Computed values

compound & space group & system & functional & result & measured \\
\hline
Fe4As5Te3(010) surface & P1 & - & r2SCAN & surface energy 0.90 J m⁻² & - \\
GeSi3 & P-4m2 & - & r2SCAN & calculated smallest valence-to-conduction band separation at the same k-point 0.84 eV & - \\
InAlS3 & Cmc21 & - & r2SCAN+rVV10 & net spin moment 0.00 μB/atom & - \\
Mn5Fe(010) surface & Cmmm & - & RPBE & RPBE adsorption energy of O -1.25 eV; RPBE adsorption energy of C 1.03 eV; difference in energy of adsorption (C minus O) at the GGA-RPBE level 2.28 eV & - \\
MgCuGa2 & Pnma & (110) surface & r2SCAN & surface energy 0.76 J m⁻² & - \\
Bi2Mg7NiO11 & Aem2 & - & r2SCAN+U & density ρ 5.85 g cm⁻³; energy relative to the most stable decomposition products 44 meV per atom & - \\
YRh3(11-20) surface & P63/mmc & - & r2SCAN & surface energy 2.03 J m⁻² & - \\
MoO3 & P212121 & - & r2SCAN & net spin moment 0.00 μB/atom & - \\
Co2Se3 & Pbcn & - & optB88-vdW & formation energy per atom -0.29 eV/atom & - \\
LiIn7V7O28(ClO4) & P1 & - & r2SCANh & formation energy per atom -2.04 eV/atom & - \\
Sc2(SeO3)3 & P63/m & - & r2SCAN+rVV10 & density ρ 3.68 g cm⁻³; energy relative to the most stable decomposition products -16 meV per atom; cohesive energy 4.99 eV/atom & - \\
SnO2 & Pbcn & - & HSE06 & formation energy per atom -1.67 eV/atom & SnO2 (tetragonal, P42/mnm): formation enthalpy = -2.006 eV/atom (298 K) \\
La3CuO6 & P2/m & - & r2SCAN+U+rVV10 & calculated bandgap energy 1.11 eV & - \\
AgCd2GaTe4 & I-42m & (101) surface & r2SCAN+rVV10 & surface energy 0.45 J m⁻² & - \\
Ca18HfSn11O42 & P1 & - & r2SCAN & bulk modulus B_0 147 GPa & - \\
Na3SeF & Pm-3m & (210) surface & r2SCAN & surface energy 0.56 J m⁻² & - \\
La4Ac2CuW2O13Cl5(1-10) surface & P-1 & - & r2SCAN+rVV10 & surface energy 0.78 J m⁻² & - \\
HfNb3Se2(201) surface & C2/m & - & r2SCAN+rVV10 & surface energy 0.75 J m⁻² & - \\
Sr2NiPdB2N2 & Pccm & - & r2SCAN & surface energy γ of the lowest-energy face in its most stable termination 0.59 J m⁻²; work function ϕ of the energetically favoured termination of the easiest-to-form crystal face 1.33 eV & - \\
TmHfN2 & P63/mmc & - & r2SCAN & bulk modulus B_0 230 GPa & - \\
CoSiTe & Pbca & - & r2SCAN+rVV10 & formation energy per atom -0.18 eV/atom & - \\
RbSc13Ti6S32 & P2/m & - & PBEsol & formation energy per atom -1.72 eV/atom & - \\
LiAgBeGeS4 & I-4 & - & HSE06 & calculated smallest valence-to-conduction band separation at the same k-point 3.53 eV; calculated E_g^SOC 3.30 eV; density ρ 3.53 g cm⁻³; energy relative to the most stable decomposition products -3 meV per atom & - \\
NbAl12 & R-3 & - & r2SCAN & density ρ 3.31 g cm⁻³; energy relative to the most stable decomposition products 74 meV per atom; cohesive energy 3.88 eV/atom; DOS(E_F) 0.41 per eV per atom & - \\